First-principles data

Task: estimate the HSE06 on r2SCAN geometries result for a Ga atom (neighbours O at 1.83, 1.84, 1.86 and 1.90 Å; nearest metal Zn at 3.02 Å; 4.4 Å from the defect) at an O vacancy (charge +1; the missing O was bonded to 2 Ga and 2 Zn; nearest metals Zn at 1.8 Å, Ga at 2.1 Å, Ga at 2.4 Å, Zn at 2.6 Å and Ga at 3.1 Å) in underdense amorphous InGaZnO₄ of density 5.53 g/cm³ (remark: a learned potential made the glass; this form is never the stable one in HSE06).
Answer: l = 0 component of the spin population in the atom's PAW augmentation sphere 0.002 electrons, p-orbital spin population in the atom's PAW sphere 0.003 electrons and spin-up minus spin-down d occupation in the atom's PAW sphere 0.001 electrons